First-principles data

amorphous Y₀.₈Ga₀.₂O₁.₅–GaN interface; dielectric-dependent PBE0 (remark: a learned potential made the glass); calculated insulator gap: 5.535 eV
amorphous SrO–Si interface; dielectric-dependent PBE0 (remark: a learned potential made the glass; this method failed its lab check); calculated insulator gap: 4.125 eV
amorphous Si0.7Y0.3O1.85 on GaN; dielectric-dependent PBE0 (remark: a learned potential made the glass); calculated insulator gap: 7.812 eV
amorphous Si0.8Al0.2O1.38N0.35 on monolayer MoS2; dielectric-dependent PBE0 (remark: a learned potential made the glass; this method failed its lab check); calculated insulator gap: 7.480 eV
amorphous Hf₀.₁Si₀.₉O₂–GaP interface; dielectric-dependent PBE0 (remark: a learned potential made the glass; this method failed its lab check); calculated insulator gap: 9.132 eV
amorphous Mg₀.₁Be₀.₉O–4H-SiC interface; dielectric-dependent PBE0 (remark: a learned potential made the glass); calculated insulator gap: 7.917 eV
amorphous Zn₀.₆Sc₀.₄O₁.₀₃N₀.₁₁–GaN interface; dielectric-dependent PBE0 (remark: a learned potential made the glass); calculated insulator gap: 3.680 eV
amorphous La₀.₆Al₀.₄O₁.₅–GaN interface; dielectric-dependent PBE0 (remark: a learned potential made the glass); calculated insulator gap: 5.968 eV
amorphous LaN₀.₃₉O₀.₉₁–SiGe interface; dielectric-dependent PBE0 (remark: a learned potential made the glass; this method failed its lab check); calculated insulator gap: 2.800 eV
amorphous Y2Zn2O5 on GaN; dielectric-dependent PBE0 (remark: a learned potential made the glass); calculated insulator gap: 4.536 eV
amorphous Zr₀.₉Er₀.₁O₁.₆₇N₀.₁₉–GaN interface; dielectric-dependent PBE0 (remark: a learned potential made the glass; 4f levels left out); calculated insulator gap: 4.597 eV
amorphous Si₀.₆Sc₀.₄O₁.₈–4H-SiC interface; dielectric-dependent PBE0 (remark: a learned potential made the glass); calculated insulator gap: 7.853 eV